formula; space group; case; theory; remark; result
Te4O9; R-3; -; PBEsol+D3(BJ); -; "calculated largest gap near E_F 2.244 eV; calculated energy gap between occupied and unoccupied states 2.244 eV"
Ni4AuS8; F-43m; neutral Ni_S (4-fold site), 26-site supercell, all Δμ = 0 relative to the elemental phases; r²SCAN+rVV10; -; formation energy E_f 1.8 eV
Ta2NbO6(001) surface; P4_2/mnm; 13.0 Å thick; DFT-r2SCAN; -; density of states within about 0.2 eV of the Fermi energy 0.490 states/eV per atom
Ag4Cu5; P-1; (001) surface, 17.5 Å film; r²SCAN+rVV10; -; surface energy 1.5 J/m^2
ilmenite-type ZnTiO3; -; Rh_Ti, substituted fraction x = 1/8; BEEF-vdW; -; "M_tot per cell 0.999 μB; largest on-site spin moment 0.560 μB"
BaPbHf2O6; Imm2; -; DFT-PBEsol; -; "average electronic part of the relative permittivity 5.381; n_avg (long-wavelength limit, mean over directions) 2.320"
MoCuAl4; P4/mmm; -; DFT-PBEsol; -; "density of states within about 0.2 eV of the Fermi energy 0.448 states/eV per atom; isotropic shear modulus μ (Hill approximation) 28.17 GPa; Young's modulus E in the Hill approximation 77.70 GPa; C11 118.3 GPa; C12 111.2 GPa; C13 87.22 GPa"
LiNi2IO6; R3; neutral Va_O (4-fold site), 40 atoms/cell; mTASK; -; "M_tot per cell 0.000 μB; largest on-site spin moment 1.656 μB"
Zr2IrPtSi2(100) surface; Pmn2_1; 7.8 Å thick; SCAN+rVV10; -; work function 4.6 eV
VWIr2; P4/mmm; neutral Ir_V, 32 atoms/cell; DFT-r2SCAN; -; "mean outward displacement of first-shell atoms from the defect site 0.002 Å; largest host-atom relaxation distance 0.041 Å"
Ti2TaGe; P4/mmm; -; PET-MAD-S 1.6 (machine-learned potential); -; E_f -0.4 eV atom⁻¹
Cs2KI3; P-3m1; (11-20) surface, 5.2 Å film; HSE12s; doubtful: it includes the strain energy of another functional's geometry; surface energy 0.1 J/m^2